{"formula": "MnPS3 (manganese thiophosphate)", "sg": "C2/m", "case": "-4.5% uniaxial deformation along [100]", "xc": "HSE03", "calculated bandgap energy [eV]": 2.40, "observed": "unstrained MnPS3 (monoclinic, C2/m): optical gap 3.0 eV"}